Computed values

At the r2SCAN level, Mg8SSe5Sn2Te4 (#6) shows a volume of 23.8 Å³/atom.
According to HSE06, a (010)-oriented surface of Pb5SSe2Te2 (#107) (9.3 Å film) has an average distance from each atom to its closest neighbor of 2.894 Å, a slab thickness between the outermost nuclei of 6.419 Å and a shortest interatomic distance of 2.682 Å.
At the r2SCAN level, SnZr2 (#194) shows a unit-cell edge length a of 5.061 Å, a c-axis length of 5.974 Å, a theoretical density of 7.548 g/cc, an average distance from each atom to its closest neighbor of 2.944 Å and a shortest interatomic distance of 2.922 Å.
At the SCAN+rVV10 level, a (110)-oriented surface of AlCoIrPt (#99) (5.9 Å film) shows a net magnetization of 0.62 Bohr magnetons per atom.
According to HSE06, Sn substituting for Sb in Ca2BiSbO6 (R-3) (1 in 4) has a calculated maximum gap around the Fermi energy of 3.142 eV and a calculated energy gap between occupied and unoccupied states of 0.000 eV.
In experiments on VC (NaCl type, Fm-3m), the band gap is 0 eV (a metal, no gap). At the PBEsol level, VC (P-6m2) shows a calculated E_gap of 0.00 eV.
At the MS0 level, a (010)-oriented surface of rubidium trichlorostannate (#38) (15.2 Å film) (remark: doubtful: the cells may differ in a second way, such as a distortion that only some of them made, so their differences needn't come from the stated change) shows a calculated minimum direct band gap of 2.470 eV.
According to r2SCAN+D4, Au_Zn in BF5Zn (#15) (1 in 4) (remark: doubtful: it includes the strain energy of another functional's geometry) has a substitution energy E_sub of 5.22 eV.
According to r2SCAN+D3(BJ)-ATM+SOC, a (110)-oriented surface of AsNbP2Ta2 (#38) (9.5 Å film) has a density of states within about 0.2 eV of the Fermi energy of 0.405 states/eV per atom.
At the HSE06 level, Se_N in AgCNS (#58) (1 in 8) shows a unit-cell edge length a of 7.376 Å, a unit-cell parameter b of 11.75 Å, a c-axis length of 4.224 Å, an average distance from the dopant site to its nearest neighbor of 1.753 Å and an atomic volume change ΔΩ/Ω0 of 3.866 %.
At the r2SCAN level, V_In^× in AuInLaSr (#216) (32-atom cell, from the pure elements) shows a formation enthalpy of 0.88 eV.
At the HSE06 level, the (100) surface of MgMnCu2S4 (I-42m) (5.3 Å film) shows a largest single-site spin moment (m_max) of 3.928 μ_B.
At the HSE06 level, a (001) film of Ba3Sr (about 14 Å thick ({110} on the underlying cubic axes)) (remark: doubtful: this k-mesh is coarse for a metal) shows an E_vac − EF of 2.36 eV.
At the r2SCAN level, a (110)-oriented surface of GeLaPtSi (#11) (9.0 Å film) shows an E_vac − EF of 3.58 eV.
At the HSE06 level, the (001) surface of Tl3ClBr2 (Immm) (13.7 Å film) shows a surface energy per unit area of 0.12 J/m^2.
At the HSE06 level, CGe6SiSn4 (#8) shows a calculated E_gap of 0.00 eV.
According to PBEsol, Pd2Si2Y (#139) has a density of states within about 0.2 eV of the Fermi energy of 0.509 states/eV per atom.
At the HISS level, a (100)-oriented surface of BaSe4TiZn (#125) (4.1 Å film) (remark: doubtful: it includes the strain energy of another functional's geometry) shows a surface energy per unit area of 0.23 J/m^2.
According to PBEsol, Hf substituting for Sc in ScIn (P4/mmm) (1 in 16) has a density of states within about 0.4 eV of the Fermi energy of 0.872 states/eV per atom.
At the HISS level, Ir_V in CV2 (#164) (1 in 18) shows a density of states within about 0.4 eV of the Fermi energy of 0.329 states/eV per atom.
According to HISS, Se_S (site 2 of 5) in Hf2S5TaTe (#1) (1 in 20) (remark: doubtful: the cells may differ in a second way, such as a distortion that only some of them made, so their differences needn't come from the stated change) has a density of states within about 0.4 eV of the Fermi energy of 0.182 states/eV per atom.
According to PBEsol, Zn_Tl in DyTl3 (#221) (1 in 24) (remark: doubtful) has a density of states within about 0.4 eV of the Fermi energy of 1.488 states/eV per atom and a net magnetic moment of the simulation cell (spin only) of 36.76 μ_B.
At the M05-2X level, potassium dichloroiodate(I) (#166) shows a calculated maximum gap around the Fermi energy of 6.314 eV and a calculated energy gap between occupied and unoccupied states of 6.314 eV.
According to r2SCAN, B2 ZrCo (Pm-3m) (remark: not the ground state) has a calculated E_gap of 0.00 eV.